{"compound": "gaseous Fe(chd)(CO)3⁺", "system": "doublet, cation of: tricarbonyl(1,3-cyclohexadiene)iron", "method": "ωB97X-D3(BJ)", "Hirshfeld charge on the Fe atom [e]": 0.09, "Hirshfeld charge on the 1,3-cyclohexadiene ligand [e]": 0.50, "least positive Hirshfeld charge on one carbonyl ligand [e]": 0.12, "most positive Hirshfeld charge on one carbonyl ligand [e]": 0.15, "Hirshfeld spin population on the Fe atom": 0.83, "Hirshfeld spin population on the 1,3-cyclohexadiene ligand": 0.11}